Calculated properties

triclinic C17H13F4NO (space group P-1, no. 2)
functional: r²SCAN+SOC
SOC-induced valence-band spin splitting: 0.00 meV
valence-band spin-splitting constant: 0.00 eV Å
magnitude of the conduction-band spin splitting: 0.00 meV
spin-splitting strength α in the conduction band: 0.00 eV Å

FeCoZnGe (space group I-4m2)
functional: r2SCAN
unscreened plasma energy of the conduction electrons: 2.75 eV
lowest plasmon energy: 18.90 eV
absorptance averaged over the solar spectrum in the opaque limit: 46 %
visible transmittance T_vis at a film thickness of 10 nm: 24 %
hyperbolic bandwidth: 0.00 eV
average imaginary part of the interband relative permittivity (800–2500 nm): 30

triclinic CaCuW2O8 (space group P-1, no. 2)
functional: r2SCAN
C11: 207 GPa
C12: 91.0 GPa
C13: 53.3 GPa
C22: 188 GPa
C23: 65.0 GPa
C33: 75.7 GPa

monoclinic SrGe3S4 (space group Pm, no. 6)
functional: r²SCAN shifted to the HSE06 gap
calculated excess of the optical onset over the energy gap: 0.03 eV
direct-transition absorption onset at α = 10 × 10⁴ cm⁻¹: 2.11 eV
direct absorption coefficient at 589 nm: 10 per μm
ideal solar cell efficiency η (thickness L = 0.5 μm, direct absorption): 31.3 %